Calculated properties

Calculations on the initial uptake of MoCl5 after the inhibitor imidazole (100 Pa; a full layer wherever it stays) on adsorbate-free Mo(110) against non-crystalline Si3N4 with 4.3 NH2 and 4.3 NH per square nanometre (partial pressure of the precursor: 10 Pa) with transition-state theory on r²SCAN+rVV10 (no better than guessing on published processes) (remark: this method missed its lab check on sticking probabilities; first steps on ideal surfaces, not a film's selectivity; one patch of a glass that a learned potential made; the slab has a lower form; this approach missed its lab check on selectivity; uptake on Mo(110) may be too high; uptake on Si3N4 is rough) yield a log10 of the uptake rate on Mo(110) over that on Si3N4 (250 °C) of 0.0, a log10 of the uptake rate on Mo(110) over that on Si3N4 (400 °C) of 0.1 and a log10 of the uptake rate on Mo(110) over that on Si3N4 (550 °C) of 0.5.